First-principles data

PBE0-D3(BJ) on r²SCAN+rVV10 geometries run on TiSi2O6 (amorphous), one NH3 molecule (remark: not checked against measurements; a learned potential made the glass; in some cells counted from a lower form of the glass) finished: solution energy E_sol at the lowest-energy site (gas-phase reference, negative = bound, median over 5 simulation cells) = -1.09 eV
r²SCAN on r²SCAN+rVV10 geometries run on GeSe2 (amorphous), one He atom (remark: not checked against measurements; a learned potential made the glass) finished: solution energy E_sol at the lowest-energy site (gas-phase reference, negative = bound, median over 5 simulation cells) = 0.02 eV
PBE0-D3(BJ) on r²SCAN+rVV10 geometries run on Ta2O5 (amorphous), one Kr atom (remark: not checked against measurements; a learned potential made the glass) finished: solution energy E_sol at the lowest-energy site (gas-phase reference, negative = bound, median over 5 simulation cells) = 0.57 eV
r²SCAN+rVV10 run on TiO2 (amorphous), one N2 molecule (remark: not checked against measurements; a learned potential made the glass) finished: solution energy E_sol at the lowest-energy site (gas-phase reference, negative = bound, median over 5 simulation cells) = 1.07 eV, ZPE-corrected solution energy at the most stable site (relative to the free gas, negative if bound, median of 5 cells) = 1.13 eV
PBE0-D3(BJ) on r²SCAN+rVV10 geometries run on amorphous GeSe, one H2O molecule (remark: not checked against measurements; a learned potential made the glass) finished: solution energy E_sol at the lowest-energy site (gas-phase reference, negative = bound, median over 5 simulation cells) = -0.49 eV